With SevenNet-0 (machine-learned potential), we obtain for Ag₂KAsO₄ in No. 121 a ΔH_f of -1.0 eV/atom.
Calculations on Nb₄C₅ in No. 87 with PET-OMAD-S (machine-learned potential) yield a ΔH_f of -0.1 eV/atom.